First-principles data

triclinic BaTaO2(OH)3 [P1, no. 1]; r2SCAN+rVV10; modulus of rigidity: 45 GPa; E-modulus: 113 GPa